Computed values

When ordered Ta0.5Nb0.5Te [P-62m] is calculated with DFT-r2SCAN, the electronic DOS in a window of about ±0.4 eV centered on the Fermi energy is 0.655 states/eV per atom, the maximum zone-centre phonon frequency ω_max of the modelled cell is 232.6 1/cm and the alloy formation enthalpy from the P-6m2 parent compounds NbTe and TaTe is -5.095 meV per atom. When KClF6 [R-3] (uniaxial strain ε = +0.75% along [11-20]) is calculated with DFT-HSE06, the calculated direct band gap is 4.473 eV.